Task: estimate the r²SCAN on HSE06 geometries result for V_{O}-V_{O} in tetragonal zirconium silicate (I41/amd, #141) (charge -3, spin 1/2, about C1 symmetry, nucleus: Zr with 6 O at 2.20 to 2.68 Å and 1 Zr at 3.09 Å, with the most spin) (remark: not checked against measurements).
Answer: quadrupole interaction constant eQV_zz/h for zirconium-91 22.7 MHz

Task: estimate the PBEsol on HSE06 geometries result for Ta_{Hf}-Sr_{Hf} in ordered Hf0.5Zr0.5O2 (Pc, #7) (polar orthorhombic phase, Hf and Zr in alternate (001) planes, charge 0, spin 1/2, about C1 symmetry, nucleus: Zr with 7 O at 2.01 to 2.33 Å, 2.1 Å from the atom with the most spin) (remark: this charge is never the stable one).
Answer: quadrupole interaction constant eQV_zz/h for zirconium-91 -15.6 MHz and Voronoi spin population of the atom -0.008 electrons